Computed values

compound	functional	remark	result
one Mn atom on free-standing monolayer InSe with one Se vacancy in the upper face	r2SCAN+rVV10	not checked against measurements; a trap on the path costs more to leave; from below, a trap on the path costs more to leave; leaving the opening costs more	barrier to pass through the sheet from where it lands (from above) 0.94 eV; barrier to pass through the sheet from where it lands (from below) 0.43 eV
lone aluminum adatom on suspended monolayer 1H-MoS₂ with one oxygen dopant replacing an S atom of the upper face	HSE06+rVV10 on r2SCAN+rVV10 geometries	not checked against measurements	barrier to pass through the sheet from where it lands (from above) 3.90 eV; barrier to pass through the sheet from where it lands (from below) 3.13 eV
one Na atom on free-standing pristine monolayer 1H-MoS2, at 2% biaxial tension	HSE06+rVV10 on r2SCAN+rVV10 geometries	not checked against measurements	barrier to pass through the sheet from where it lands 6.54 eV
Sb adatom on freestanding 1H-MoS₂ (monolayer) with one Mo atom substituted by Re	rev-vdW-DF2 on r2SCAN+rVV10 geometries	not checked against measurements; a trap on the path costs more to leave	barrier to pass through the sheet from where it lands 5.84 eV
one Rh atom on free-standing graphene with a single C vacancy under 4% biaxial tensile strain	r2SCAN+rVV10	not checked against measurements; leaving the opening costs more	barrier to pass through the sheet from where it lands 2.01 eV
one Mn atom on free-standing pristine monolayer h-BN	rev-vdW-DF2 on r2SCAN+rVV10 geometries	not checked against measurements; assumes that the spin changes freely	barrier to pass through the sheet from where it lands 5.76 eV
Ta adatom on freestanding 1H-MoS₂ (monolayer) with one Mo atom substituted by Re	rev-vdW-DF2 on r2SCAN+rVV10 geometries	not checked against measurements	barrier to pass through the sheet from where it lands 2.84 eV
single Co adatom on freestanding graphene with a trivacancy (V3)	HSE06+rVV10 on r2SCAN+rVV10 geometries	not checked against measurements; leaving the opening costs more	barrier to pass through the sheet from where it lands 0.04 eV
lone nickel (Ni) atom on free-standing monolayer hexagonal BN with a single B vacancy whose 3 surrounding atoms are O-substituted	r2SCAN+rVV10	not checked against measurements; an electronic state is unsure; assumes that the spin changes freely	barrier to pass through the sheet from where it lands 1.30 eV
one Rh adatom on free-standing monolayer 1H-MoS₂ with two S vacancies, one per face at the closest possible separation, under 6% biaxial tensile strain	RPBE on r2SCAN+rVV10 geometries	not checked against measurements; assumes that the spin changes freely; leaving the opening costs more	barrier to pass through the sheet from where it lands 0.46 eV
Ir/h-BN free-standing monolayer with a pentagon-heptagon grain boundary, tilt angle 21.8°, homoelemental N-N bonds (one Ir atom)	rev-vdW-DF2 on r2SCAN+rVV10 geometries	not checked against measurements; a trap on the path costs more to leave; from below, a trap on the path costs more to leave; the highest hop lies on one face, not in the crossing	barrier to pass through the sheet from where it lands (from above) 0.89 eV; barrier to pass through the sheet from where it lands (from below) 1.22 eV
one indium atom on an unsupported InSe monolayer with one selenium vacancy on the upper side	RPBE on r2SCAN+rVV10 geometries	not checked against measurements	barrier to pass through the sheet from where it lands (from above) 1.83 eV; barrier to pass through the sheet from where it lands (from below) 1.96 eV